First-principles data

BEEF-vdW predicts that a Ni-on-Pd substitution in In7Pd3 (space group #229) (1/12 substitution) (remark: doubtful: it includes the strain energy of another functional's geometry) has a substitutional energy of 0.83 eV. N12 predicts that a Zr-on-W substitution in Rh2WMg (space group #123) (1/8 substitution) (remark: doubtful: it includes the strain energy of another functional's geometry) has a substitutional energy of -1.09 eV. SCAN predicts that an Al-on-Ge substitution (site 2 of 5) in Sn6Ge5Si (space group #156) (1/15 substitution) (remark: doubtful: it includes the strain energy of another functional's geometry) has a substitutional energy of -0.45 eV. PET-OMat-S (machine-learned potential) predicts that a W-on-Mo substitution in Cr4MoNb (space group #216) (1/4 substitution) has a substitutional energy of -0.10 eV.